Simulation summary

one O atom on defective freestanding ML 1H-WSe2 (single Se vacancy in the top plane) by transition-state theory on r2SCAN+rVV10 (remark: not checked against measurements; a lower site may be missing; the highest hop lies on one face, not in the crossing; rough, by a factor of ten or more; no tunnelling) → log10 of the rate of crossing the barrier through the sheet in s⁻¹ (from where it lands from above, 25 °C) -96.3, log10 of the prefactor for crossing the barrier through the sheet in s⁻¹ (from where it lands from above, 25 °C) 14.0, log10 of the rate of crossing the barrier through the sheet in s⁻¹ (from where it lands from above, 400 °C) -34.9, log10 of the prefactor for crossing the barrier through the sheet in s⁻¹ (from where it lands from above, 400 °C) 13.9
one HF molecule on free-standing graphene with a divacancy whose 4 rim atoms are replaced by N by transition-state theory on r2SCAN+rVV10 (remark: not checked against measurements; rough, by a factor of ten or more; no tunnelling) → log10 of the rate of crossing the barrier through the sheet in s⁻¹ (per opening, from the gas at 1 bar, 25 °C) -48.1, log10 of the prefactor for crossing the barrier through the sheet in s⁻¹ (per opening, from the gas at 1 bar, 25 °C) 4.3, log10 of the rate of crossing the barrier through the sheet in s⁻¹ (per opening, from the gas at 1 bar, 400 °C) -18.8, log10 of the prefactor for crossing the barrier through the sheet in s⁻¹ (per opening, from the gas at 1 bar, 400 °C) 4.4